Computed values

interstitial O near the interface of SiO2 on Si0.75Ge0.25(001) strained to Si, 8.5 Å into the Si0.75Ge0.25 from interface 1, bonded to 2 Si at charge 0 by hybrid DFT (HSE06) (remark: one site in one model; shallow levels aren't counted) → defect charge q stable over the whole Si0.75Ge0.25 bandgap 0.00 e
an extra Ba atom in porous organosilicate glass (SiCOH) with two methyl groups to three Si, charge 0, mean over cells' lowest sites by HSE06 on r2SCAN geometries (remark: not checked against measurements; the glass is a bond-switching model) → insertion energy relative to an isolated Ba atom -1.70 eV
Ti-doped antipolar orthorhombic Pbca HfO2 with 12.5% of the cation sites occupied by Ti, clamped to the polar phase's (111) plane at +2% biaxial strain, in its own lowest orientation, one quasi-random Hf28Ti4O64 cell by r2SCAN+rVV10 (remark: not checked against measurements) → energy difference from the polar Pca2_1 film, E − E_film(Pca2_1) 5.0 meV per formula unit
hydroxylated alpha-Al2O3 (0001) carrying 15.3 × 10¹⁴ bridging OH/cm², band of the antisymmetric C-H stretch of CH2 bonded to two C (mixed with the antisymmetric C-H stretch of CH2 bonded to C and Si; antisymmetric C-H stretch of CH3 bonded to C; one mode per cell) at the reacting site after the step O-H* + Si(nPr)Cl3 → O-Si(nPr)Cl2* + HCl, 1.4 nm² cell by DFT (PBEsol) (remark: not checked against measurements; the product may have lower forms; rough, from few k-points) → total in-plane IR intensity per cell (both components added) 8.7 km/mol
Ni(EtCp)2 adsorbed on Al/Ni-terminated NiAl(110) precovered with 1.8 CH3CH(CH2)CH3 per nm², 1.64 nm² cell by r2SCAN+rVV10//rev-vdW-DF2 (remark: the same calculation in rev-vdW-DF2 missed its lab check on clean surfaces; it binds differently on the clean surface) → adsorption energy relative to that on the clean surface (positive = destabilized) 0.30 eV
Σ3 (111)[1-10] symmetric tilt grain-boundary diffusion of the substitutional W–vacancy pair, vacancy on Al sites, in CsCl-type IrAl by DFT (r2SCAN) (remark: not checked against measurements) → E_seg relative to the same defect in bulk IrAl (negative = bound) -0.81 eV
CuAu-I ordered InGaAs2, interstitial Ca (Ca_i) diffusion, an ordered alloy, path: the lowest for long-range travel within one plane, charge +2 by DFT (PBEsol) (remark: a rival form or path lies close; not checked against measurements) → lowest principal component of the activation elastic dipole tensor, transition state minus the orientation average of the ground state (positive if the crystal expands) -4.2 eV, intermediate principal value of the saddle-point elastic dipole tensor relative to the orientation-averaged ground state (positive = expansive) 5.2 eV, largest principal value of the saddle-point elastic dipole tensor relative to the orientationally averaged ground-state dipole tensor (positive for lattice expansion) 6.6 eV
gaseous Nb(NH2)3, name: triamidoniobium by G0W0@ωB97X-D3(BJ)//ωB97X-D3(BJ) (remark: not checked against measurements) → IE of occupied level 1, numbered from the top with degenerate levels merged 6.6 eV, IE of occupied level 2, numbered from the top with degenerate levels merged 9.1 eV, IE of occupied level 3, numbered from the top with degenerate levels merged 9.4 eV, IE of occupied level 4, numbered from the top with degenerate levels merged 10.1 eV, IE of occupied level 5, numbered from the top with degenerate levels merged 12.5 eV, IE of occupied level 6, numbered from the top with degenerate levels merged 13.3 eV
(0001) surface of β-Si3N4 bearing 6.0 OH and 6.0 NH per square nanometer, band of the Si-O stretch of OH bonded to Si (2 modes per cell) at the reacting site before the step O-H* + SiMe3(NMe2) → O-SiMe3* + HNMe2, 1.5 nm² cell by DFT (PBEsol) → average interatomic distance in the bonds that stretch 1.638 angstrom
c-boron nitride, point defect Ta_i by hybrid DFT (HSE06) (remark: a lower state may be missing; not converged with the cell's size; the guest may have taken a host atom's site; this method missed its lab check on levels) → emission bandwidth at 300 K for hole capture by a center of charge 0 0.63 eV
interstitial H near the interface of amorphous Al2O3 on amorphous Si3N4, 1.1 Å into the amorphous Si3N4 from interface 2, bonded to 1 O at charge +1, bonded to 1 Al + 1 Si at charge -1, Fermi level at the VBM of amorphous Si3N4, against H2 molecules by DFT (r2SCAN) (remark: one site in one model; its depth differs with its charge; not checked against measurements) → E_f (q = +1) -0.17 eV
GaAl3P4 (P-43m), interstitial H, an ordered alloy by DD-RSH-CAM (remark: a lower state may be missing; this method missed its lab check) → (+/-) CTL above the VBM 1.46 eV, (+/-) CTL below the CBM 0.99 eV
GaN (gallium nitride), (F_N–P_N) defect complex, charge +1, spin 1/2, about C1 symmetry, nucleus: Ga with 3 N at 1.94 Å and 1 P at 2.25 Å, 3.6 Å from the atom with the most spin by hybrid DFT (HSE06) (remark: this charge is never the stable one; the isotropic part lacks core polarization) → smallest-magnitude principal value of the ⁶⁹Ga hyperfine tensor 39.3 MHz, intermediate-magnitude principal value of the ⁶⁹Ga hyperfine tensor 39.5 MHz, largest-magnitude principal value of the ⁶⁹Ga hyperfine tensor 47.3 MHz
alpha-quartz silica (P3221), (Ge_Si–S_O) defect complex, charge -1, spin 1/2, about C1 symmetry, nucleus: Ge with 3 O at 1.81 to 1.84 Å and 1 S at 2.39 Å, part of the defect and with the most spin by DD-PBE0 on HSE06 geometries (remark: a lower, rearranged state exists; the isotropic part lacks core polarization) → a_iso(⁷³Ge) -736 MHz, uniaxial part (A∥ − A_iso)/2 of the Ge-73 hyperfine tensor -12.8 MHz
aqueous-phase rupture of the Si–O linkage in Si(OSiH3)(OH)F-OSiH3, a cluster mimicking SiO2, by a pair of HF molecules, 3 further explicit waters, etchant at 1 mol/L, its parts already together, an alternative to the lowest path found, associative path by r2SCAN-D4/SMD//B3LYP-D4 (remark: this method missed its lab check) → Gibbs free energy barrier at 25 °C (largest rise from the reactants or any preceding minimum) 43.3 kJ/mol
ZnInGaO4 (R3m), Zr on In's site, ordered model, charge +1, no free-carrier scattering, 1e20 defects/cm³, 300 K, relaxation-time approximation by HSE06 (partly with r2SCAN force constants) + T-matrix and Boltzmann transport (remark: the same calculation in r2SCAN missed its lab check on dopants that give free carriers; the defect's scattering is probably a little low; the change in the bonds probably reaches beyond the atoms calculated; the real, disordered material conducts heat much less well) → mean free path below which phonons carry 50% of the heat 160 nm
freestanding Hf0.5Zr0.5O2 membrane with (111) faces and 6 cation layers, derived from the monoclinic P21/c polymorph, Hf and Zr in alternate planes, bare, doped with 1 Sr for Hf and 1 O vacancy per 49 Å² cell, dopants in the middle layers by r2SCAN+rVV10 (remark: not checked against measurements; the k-mesh can miss a band edge) → IE (higher-E_vac face) 7.16 eV, IE (lower-E_vac face) 6.80 eV, electron affinity of the surface with the higher vacuum level 3.24 eV, EEA on the low-vacuum-level side of the slab 2.87 eV, calculated energy gap (counting any surface states) 3.92 eV
Si3Ge:Sb (P-4m2, [Sb] = 3.8×10²⁰ cm⁻³, 1.04% of Si sites), ordered alloy, periodic array of neutral dopants, site beside 2 Si and 2 Ge, at the undoped r2SCAN lattice, site symmetry mm2, no spin-orbit coupling by DFT (r2SCAN) (remark: the same calculation in HSE06 missed its lab check; another form is close in energy, and other methods may prefer it; the sampled k-points may miss some valleys) → m*e,opt of the undoped host at matched carrier density with jellium compensation 0.432 mₑ, unscreened plasma energy Ep of the undoped host with an equal conduction-electron density on a uniform positive background 1.10 eV
Pt2Si (diplatinum silicide) (I4/mmm) by PBEsol + non-self-consistent spin-orbit coupling on rescaled r2SCAN geometries (remark: not checked against measurements) → bulk Sharvin conductance per unit area in the [110] direction at 300 K 0.515 ×10¹⁵ S/m²
free-standing (100) slab of nonpolar orthorhombic (Pbcn) Hf0.5Zr0.5O2 with 6 cation layers, indexed on a 4.9 × 5.7 × 5.2 Å cell, Hf and Zr in alternate planes, at -3% biaxial strain, bare by r2SCAN+rVV10 (remark: this method missed its lab check; it may have no barrier to the lower form; only metastable) → bulk-referenced out-of-plane strain between cation planes 1 and 2 (labeled from the higher-vacuum-level side) 7.0 %, bulk-referenced out-of-plane strain between cation planes 2 and 3 (labeled from the higher-vacuum-level side) -0.4 %, bulk-referenced out-of-plane strain between cation planes 3 and 4 (labeled from the higher-vacuum-level side) -0.2 %, bulk-referenced out-of-plane strain between cation planes 4 and 5 (labeled from the higher-vacuum-level side) 4.0 %, bulk-referenced out-of-plane strain between cation planes 5 and 6 (labeled from the higher-vacuum-level side) -12.2 %
HF(ads) → F(ads) + H(ads) on Si-terminated ZrSi2(021) in the c < a < b axis setting by RPBE//rev-vdW-DF2 → activation energy from the adsorbed reactant 0.05 eV, ETS relative to the gas-phase reactant -0.09 eV
reaction (CH3)3CNH2* + O* → (CH3)3CNH* + OH* on Mo(110) precovered with 10.7 O per nm², 1.12 nm² cell by harmonic transition-state theory on rev-vdW-DF2 (remark: this method missed its lab check on clean surfaces' barriers; the layer has a lower arrangement that the search missed; the layer rearranges into a higher form than its reference, and a lower one may exist; may be too fast, as any rise to the separated fragments isn't counted) → log10 of the forward rate coefficient in s⁻¹ per surface site at 200 °C, for unit coverages of the reactants 1.4, log10 of the forward rate coefficient in s⁻¹ per surface site at 300 °C, for unit coverages of the reactants 3.3, log10 of the forward rate coefficient in s⁻¹ per surface site at 400 °C, for unit coverages of the reactants 4.7
zircon-type ZrSiO4, (F_O–V_O) defect complex, charge 0, spin 1/2, about Cs symmetry, nucleus: O with 1 Si at 1.63 Å and 2 Zr at 2.14 to 2.29 Å, 5.11 Å from the atom with the most spin by hybrid DFT (HSE06) (remark: this charge is never the stable one) → Np↑ − Np↓ in the atom's PAW sphere 0.004 electrons
2H-molybdenum disulfide (P63/mmc), (Ta_Mo–H_i) defect complex, 2H polytype, at the measured lattice, charge 0, C2v symmetry, local vibrational mode: the highest of 4 by DFT (r2SCAN) → H→D isotope shift of the defect's harmonic vibrational frequency -454.5 cm^-1, harmonic isotopic frequency ratio ω_H/ωD (D substituted for the H atom of the defect) 1.410
the reactant complex of the gas-phase protolysis Ti(OH)F3 + H2O → Ti(OH)2F2 + HF, singlet by r2SCAN-D4//ωB97X-D3(BJ) (remark: not checked against measurements) → ΔH(298 K) relative to separated reactants -46.2 kJ/mol
W-decorated Σ3(112)/[1-10] STGB in fcc-Ir, 1.38 solute atoms per nm² by RPBE (remark: the same calculation in r2SCAN missed its lab check; the solute's site lies off the boundary plane) → most negative segregation energy among the sites, from the most stable site in bulk Ir (negative = attractive) 0.09 eV
Ta4N5 (I4/m), point defect Ni_N, the lowest of the inequivalent sites, rich limits set by the pure elements or spontaneous vacancies, ignoring other compounds by PBEsol on r2SCAN geometries (remark: not checked against measurements) → solution energy of Ni under Ta-rich conditions, relative to bulk Ni 0.84 eV, solution energy of Ni under N-rich conditions, relative to bulk Ni 3.11 eV
Cu2O (Pn-3m), vacancy of Cu, net spin 1 μB at charge 0 and 0 μB at charge -1, in a metastable form at charge 0 by DD-r2SCAN → ΔQ (0/-1) 1.46 amu^½ Å, largest atom displacement on changing charge state, 0/-1 0.10 angstrom
amorphous indium gallium oxide with an atomic In:Ga ratio of 1:1, O atom (bonded to 2 In and 1 Ga; 3.10 Å from the defect) at an O vacancy (charge +2; the missing O was bonded to 3 Ga; nearest metals Ga at 2.0 Å, Ga at 2.2 Å, Ga at 2.3 Å, Ga at 3.2 Å and In at 3.5 Å) by LAK on r2SCAN geometries (remark: such values missed their lab check; a learned potential made the glass) → ¹⁷O quadrupolar coupling constant C_Q 6.04 MHz
Ti (titanium) (P63/mmc), freestanding [2-1-10]-oriented nanowire, 1.03 nm in diameter,, 14 atoms per repeat by PBEsol on rescaled r2SCAN geometries (remark: a lower magnetic state may have been missed) → largest local magnetic moment on any atom 0.72 μ_B, lowest site magnetic moment (largest moment taken as positive) -0.34 μ_B, Σμ_i over all atoms in the 14-atom cell 2.79 μ_B
Si2N2O (disilicon dinitride oxide) (Cmc21), point defect Co_Si, charge 0, spin 5/2, about C1 symmetry, nucleus: Co with 1 O at 1.78 Å and 3 N at 1.81 to 1.84 Å, part of the defect and with the most spin by hybrid DFT (HSE06) → site spin magnetisation (Voronoi-cell integration) 3.184 electrons, site-projected net spin of s character (PAW sphere) -0.006 electrons, Np↑ − Np↓ in the atom's PAW sphere 0.108 electrons, d-projected spin magnetization within the atom's PAW sphere 3.041 electrons
InP(001) 2×2 surface under H coverage, reaction SiH4(g) + H* → SiH3* + H2(g) (exchange with a surface group; the molecule's H atom bonds to the surface group's H atom, and the rest of the molecule stays on the surface) at a surface P atom, one H on each dimer, 1.39 nm² cell by transition-state theory on HSE06-D3(BJ)//r2SCAN+rVV10 (remark: not checked against measurements) → log10 of the number of barrier crossings per second per free site from the gas at 1 Torr, 400 °C -3.4, log10 of the number of barrier crossings per second per free site from the gas at 1 Torr, 550 °C -2.0, log10 of the number of barrier crossings per second per free site from the gas at 1 Torr, 700 °C -1.0, log10(k/s⁻¹) from the adsorbed state at 400 °C 2.7, log10(k/s⁻¹) from the adsorbed state at 550 °C 4.5, log10(k/s⁻¹) from the adsorbed state at 700 °C 5.7